With GGA-PBEsol, we obtain for cubic Li8S3O (space group No. 221) (+0.75% biaxial strain parallel to (001)) a conduction-band effective mass of 0.46 m₀.
Calculations on monoclinic HfZrO4 (space group No. 7) (-1% biaxial strain parallel to (001)) with r²SCAN (remark: doubtful) yield a conduction-band effective mass of 2.06 m₀.
Calculations on trigonal CdZnAsI (space group No. 156) with PBE+D3(BJ) (remark: doubtful: the gap is so narrow that the bands may be inverted) yield a conduction-band effective mass of 0.05 m₀.
Calculations on orthorhombic Ge2N2O (space group No. 36) (+2.4% uniaxial deformation along [001]) with GGA-PBE yield a conduction-band effective mass of 0.31 m₀.
With GGA-PBE, we obtain for chalcopyrite CuAlS2 (space group No. 122) (+1.5% uniaxial deformation along [100]) a conduction-band effective mass of 0.21 m₀. In the lab, unstrained CuAlS2 (I-42d) shows an electron mass of 0.12 m_e (single crystal, exciton reflectivity analysis).
Calculations on monoclinic YInN2 (space group No. 8) with GGA-PBEsol yield a conduction-band effective mass of 0.17 m₀.
With LDA, we obtain for Mo4SSe7 (space group Cm) (-0.8% uniaxial strain along [010]) (remark: doubtful) a conduction-band effective mass of 0.52 m₀.
Calculations on orthorhombic PbBi2TiO6 (space group No. 25) with r²SCAN (remark: doubtful) yield a conduction-band effective mass of 0.59 m₀.